DFT results

When BaGeP2Se6 in P21 is calculated with r2SCAN+rVV10, the net magnetization is 0.00 μB/atom.
When cubic Cs$_{2}$ScInBr$_{6}$ in #225 is calculated with r2SCAN+rVV10, the net magnetization is 0.00 μB/atom.